First-principles data

## L10 FeNi in P4/mmm, biaxially strained by +2% in the (001) plane, cell otherwise fixed
GGA-PBEsol results
remark: doubtful
ΔE vs. the undeformed cell: 10.77 meV/atom

## TaVN2 in Amm2
vdW-DF-cx results
density of electronic states g(E) within roughly 0.4 eV on either side of the Fermi level: 0.148 states/eV per atom

## TiPtS4 in P2/m
PBE+D3(BJ) results
formation energy per atom: -0.85 eV atom⁻¹

## rhombohedral BiLi2NbO6 in R-3
DFT-LDA results
remark: doubtful: it includes the strain energy of another functional's geometry
formation energy per atom: -2.18 eV atom⁻¹

## orthorhombic NbO4Sc in Cmmm, biaxially strained by +2.4% in the (010) plane, cell otherwise fixed
GGA-PBE results
harmonic mean of the directional hole effective masses: 2.224 m_0
ΔE vs. the undeformed cell: 23.04 meV/atom
average in-plane stress (tensile positive): 12.30 GPa

## orthorhombic Ir3Pt in Cmmm, uniaxially strained by +2.4% along [100], zero transverse strain
GGA-PBE results
mean nearest-neighbour distance: 2.764 Å
minimum distance from Ir to its nearest neighbors: 2.764 Å
first-shell Ir bond distance (max.): 2.814 Å

## trigonal S4Se4Sn3Zr in P3m1, +2.4% (0001) biaxial strain
LDA (VWN) results
calculated VBM–CBM gap: 0.26 eV

## hexagonal Ga2InN3 in P63/mcm
DFT-LDA results
conduction-band effective mass: 0.15 m_0

## orthorhombic AlAs2B in Cmm2
vdW-DF results
remark: doubtful: it relaxed to a cell whose proportions differ from the given one's by over 8%
V/N: 26.0 Å3/atom

## monoclinic HfN3Ti2 in C2/m, ordered, space group C2/m
GGA-PBE results
formation energy per atom: -1.73 eV atom⁻¹

## trigonal AlGa3N4 in P3m1
GGA-PBEsol results
V/N: 11.2 Å3/atom

## Ag2Ta8O21 in C2/m
HSE06@PBE results
calculated smallest valence-to-conduction band gap at the same k-point: 4.276 eV